Simulation summary

Calculations on orthorhombic In4 S5 Se1 (Pmmn, #59) with r²SCAN+rVV10 (remark: has imaginary modes; without LO-TO splitting) yield a highest optical phonon frequency at Γ of 386 cm-1.
Calculations on cubic Ho6 Zn23 (Fm$\bar{3}$m, #225) with r2SCAN (remark: without LO-TO splitting) yield a highest optical phonon frequency at Γ of 234 cm-1.
Calculations on tetragonal H1 O2 Sr1 V1 (P4/mmm, #123) with r2SCAN (remark: without LO-TO splitting) yield a highest optical phonon frequency at Γ of 1426 cm-1.
Calculations on orthorhombic C3 F4 (Pbcn, #60) with r²SCAN+rVV10 (remark: without LO-TO splitting) yield a highest optical phonon frequency at Γ of 1997 cm-1.
With r²SCAN+U, we obtain for rhombohedral F6 Ga1 Ni1 (R$\bar{3}$, #148) (remark: without LO-TO splitting) a highest optical phonon frequency at Γ of 637 cm-1.
Calculations on orthorhombic CaSiN$_2$ with r2SCAN (remark: without LO-TO splitting) yield a highest optical phonon frequency at Γ of 1025 cm-1.
Calculations on monoclinic F8 Ge3 (P2$_1$/c, #14) with r²SCAN+rVV10 (remark: without LO-TO splitting) yield a highest optical phonon frequency at Γ of 650 cm-1.
With r2SCAN, we obtain for cubic Ca1 In1 (Pm$\bar{3}$m, #221) (remark: without LO-TO splitting) a highest optical phonon frequency at Γ of 156 cm-1.
Calculations on triclinic B4 Bi2 Ca1 O10 (P$\bar{1}$, #2) with r2SCAN (remark: without LO-TO splitting) yield a highest optical phonon frequency at Γ of 1470 cm-1.
Calculations on TiSnF6 (C2/c) with r2SCAN (remark: without LO-TO splitting) yield a highest optical phonon frequency at Γ of 638 cm-1.
Calculations on KTl2TaSe4 (I-42m) with r²SCAN+rVV10 (remark: has imaginary modes; without LO-TO splitting) yield a highest optical phonon frequency at Γ of 274 cm-1.
Calculations on orthorhombic Cu4 Fe2 O15 Sr4 Y2 (Fmmm, #69) with r²SCAN+U (remark: has imaginary modes; without LO-TO splitting) yield a highest optical phonon frequency at Γ of 754 cm-1.